First-principles data

## fluorite-type lead(II) fluoride, pressure: 15 GPa
PET-OMAD-S (machine-learned potential) results
G_VRH: 18.51 GPa
Young's modulus (Voigt–Reuss–Hill average): 53.19 GPa
second-order elastic constant C11: 166.6 GPa
second-order elastic constant C12: 128.2 GPa
second-order elastic constant C44: 18.08 GPa
VRH Poisson's ratio: 0.437
measured: PbF2 (cubic, Fm-3m) at ambient pressure: C11 88.8 GPa (single crystal, 300 K), C12 47.2 GPa (single crystal, 300 K); PbF2 (fluorite, Fm-3m) at ambient pressure: shear modulus 22.97 GPa (300 K, Hill average of single-crystal elastic constants, ultrasonic pulse), C44 24.54 GPa (single crystal), Poisson's ratio 0.334 (single crystal, 298 K, Hill average of single-crystal constants, resonance); PbF2 (β, Fm-3m) at ambient pressure: Young's modulus 60.6 GPa